{"formula": "barium bismuth selenide (Ba4BiSe2)", "sg": "I41/amd, no. 141", "case": "La at the Ba position (La_Ba), 1 in every 16 substituted", "xc": "WC", "remark": "doubtful: it includes the strain energy of another functional's geometry", "substitution energy [eV]": 0.8}
{"formula": "magnesium cadmium zinc telluride (Mg3CdZn2Te6)", "sg": "P1, no. 1", "case": "S at the Te position (S_Te) (site 5 of 6), 1 in every 24 substituted", "xc": "r2SCAN+D4", "remark": "doubtful: it includes the strain energy of another functional's geometry", "substitution energy [eV]": -1.0}
{"formula": "Au-In compound Au5In", "sg": "P4/mmm, no. 123", "case": "Ga at the In position (Ga_In), 1 in every 4 substituted", "xc": "hybrid DFT (HSE06)", "DOS near EF (about ±0.4 eV) [states/eV per atom]": 0.279}
{"formula": "Zr-Cu-Al compound ZrCuAl", "sg": "P-62m, no. 189", "case": "(10-10) slab, 22.7 Å thick", "xc": "HSEsol", "remark": "doubtful: it includes the strain energy of another functional's geometry", "E_surf [J/m2]": 2.3}
{"formula": "Hf3PdNiAuAl3", "sg": "P3, no. 143", "xc": "DFT (r2SCAN)", "DOS near EF (about ±0.4 eV) [states/eV per atom]": 0.486}
{"formula": "indium aluminum antimonide (In6AlSb7)", "sg": "Imm2, no. 44", "xc": "DFT (r2SCAN)", "unit-cell edge length a [Å]": 4.598, "b [Å]": 32.17, "c [Å]": 6.494}
{"formula": "Nb-Co-Ir compound Nb4CoIr3", "sg": "Pm, no. 6", "xc": "DFT (r2SCAN)", "average bond length from Co to its 11 closest atoms [Å]": 2.748, "average bond length from Ir to its 11 closest atoms [Å]": 2.775}
{"formula": "Hf-Ru-Co compound Hf5Ru4Co", "sg": "P4/mmm, no. 123", "case": "(101) slab, 12.5 Å thick", "xc": "hybrid DFT (HSE06)", "DOS near EF (about ±0.2 eV) [states/eV per atom]": 0.226}
{"formula": "Zr8Au", "sg": "I4/mmm", "case": "(110) surface, 13.5 Å film", "xc": "DFT (r2SCAN)", "work function Φ [eV]": 3.9}
{"formula": "Cr-Ir compound CrIr2", "sg": "P-62m, no. 189", "case": "(10-10) slab, 12.4 Å thick", "xc": "DFT-PBEsol", "E_surf [J/m2]": 3.0}
{"formula": "Hf-Ir-Al compound HfIr5Al4", "sg": "P4/mmm, no. 123", "xc": "DFT-PBEsol", "remark": "doubtful", "DOS near EF (about ±0.4 eV) [states/eV per atom]": 0.208}
{"formula": "vanadium tantalum oxide (VTaO4)", "sg": "I41md, no. 109", "case": "neutral vacant Ta site (Va_Ta), 36-site supercell, all Δμ = 0 relative to the elemental phases", "xc": "r2SCAN+D3(BJ)-ATM", "remark": "doubtful: it includes the strain energy of another functional's geometry", "E_f [eV]": 7.2}
{"formula": "calcium ruthenium iridium oxide (Ca2RuIrO6)", "sg": "C2/m, no. 12", "xc": "optB88-vdW", "remark": "doubtful", "V/N [Å3/atom]": 11}
{"formula": "Ag2SnSbTe4", "sg": "P2/m, no. 10", "case": "neutral antisite Ag on the Sb sublattice (Ag_Sb), 32-site supercell, all Δμ = 0 relative to the elemental phases", "xc": "DFT (r2SCAN)", "E_f [eV]": 0.3}
{"formula": "H3SBr", "sg": "R3m, no. 160", "case": "neutral vacant S site (Va_S), 35-site supercell, all Δμ = 0 relative to the elemental phases", "xc": "PET-OMat-S+D3(BJ) (machine-learned potential)", "E_f [eV]": 1.3}
{"formula": "Au3In4Sb2", "sg": "P3m1", "case": "neutral In interstitial, 36-atom cell, from the pure elements", "xc": "DFT (r2SCAN)", "remark": "doubtful: the cell, or its vacuum, may be too small for this result", "E_f [eV]": 1.6}
{"formula": "Sn4PtS8Se2", "sg": "Cm, no. 8", "case": "ultrathin sheet, 1 monolayer", "xc": "rVV10", "valence band maximum below the vacuum level [eV]": 6.3}
{"formula": "PdIn", "sg": "P6/mmm", "case": "Tl substituting for In (site 2 of 2), 1 in 18", "xc": "DFT (r2SCAN)", "substitution energy [eV]": 0.7}
{"formula": "Ti-Ta-W compound TiTaW2", "sg": "P-3m1, no. 164", "case": "neutral vacant W site (Va_W) (next to 4 Ti and 4 W), 36-site supercell, all Δμ = 0 relative to the elemental phases", "xc": "MACE-MPA-0 (machine-learned potential)", "E_f [eV]": 3.6}
{"formula": "calcium manganese indium selenide (CaMnIn4Se8)", "sg": "R3m, no. 160", "case": "Ga at the In position (Ga_In) (6-fold site), 1 in every 8 substituted", "xc": "DFT (r2SCAN)", "DOS near EF (about ±0.4 eV) [states/eV per atom]": 0.090, "spin polarization P close to the Fermi level [%]": 86.47, "net spin magnetisation per cell [Bohr magnetons]": 9.923, "maximum local spin moment [Bohr magnetons]": 4.494}
{"formula": "CaMg4Ag2", "sg": "P42/mnm", "case": "(001) surface, 11.3 Å film", "xc": "hybrid DFT (HSE06)", "computed bandgap [eV]": 0.0}
{"formula": "aluminum indium sulfide (AlInS2)", "sg": "Pmn21, no. 31", "xc": "DFT-PBEsol", "V/N [Å3/atom]": 22}
{"formula": "Ga4N2PAs", "sg": "Cm", "xc": "DFT (r2SCAN)", "ΔEf [eV atom⁻¹]": -0.2}
{"formula": "MgScZr2C", "sg": "P4/mmm", "case": "Si substituting for C, 1 in 6", "xc": "MACE-MPA-0 (machine-learned potential)", "substitution energy [eV]": 1.8}
{"formula": "Ba-Rh-Ir-Sn compound Ba2RhIr3Sn4", "sg": "P-4m2, no. 115", "case": "neutral vacant Sn site (Va_Sn) (site 3 of 3), calculated in a cell of 30 atoms", "xc": "r2SCAN+SOC", "DOS near EF (about ±0.4 eV) [states/eV per atom]": 0.543}
{"formula": "Ti-Ru-Ga compound Ti2Ru3Ga", "sg": "P-3m1, no. 164", "case": "neutral antisite Ti on the Ru sublattice (Ti_Ru) (next to 1 Ga, 6 Ru and 7 Ti), calculated in a cell of 36 atoms", "xc": "DFT-PBEsol", "DOS near EF (about ±0.4 eV) [states/eV per atom]": 0.547}
{"formula": "silver tin telluride (Ag2SnTe3)", "sg": "Cc, no. 9", "case": "Se at the Te position (Se_Te) (site 3 of 3), 1 in every 18 substituted", "xc": "rev-vdW-DF2", "remark": "doubtful: it includes the strain energy of another functional's geometry", "substitution energy [eV]": -0.2}
{"formula": "indium telluride (In3Te4)", "sg": "R-3m, no. 166", "case": "Ti at the In position (Ti_In) (site 2 of 2), 1 in every 12 substituted", "xc": "HSE06+D3(BJ)", "substitution energy [eV]": -0.5}
{"formula": "RbMgIrCl6", "sg": "P312", "case": "neutral Rb interstitial, 27-atom cell, from the pure elements", "xc": "r2SCAN+D3(BJ)-ATM", "E_f [eV]": -0.9}
{"formula": "HfPtS2Se2", "sg": "P-3m1, no. 164", "case": "Sb at the Se position (Sb_Se), 1 in every 8 substituted", "xc": "DFT (LDA)", "remark": "doubtful: the moment doesn't fit the electron count, so bands are partly filled on this k-mesh", "computed HOMO-LUMO energy gap ΔEHL [eV]": 0.000}
{"formula": "strontium calcium silicide (SrCaSi4)", "sg": "I-4m2, no. 119", "case": "(100) slab, 6.5 Å thick", "xc": "r2SCAN+SOC", "remark": "doubtful: it includes the strain energy of another functional's geometry", "E_surf [J/m2]": 0.9}
{"formula": "MgScNO", "sg": "P4/mmm, no. 123", "case": "neutral vacant N site (Va_N), calculated in a cell of 32 atoms", "xc": "hybrid DFT (HSE06)", "computed width of the largest electronic gap close to EF [eV]": 1.113, "computed HOMO-LUMO energy gap ΔEHL [eV]": 0.000}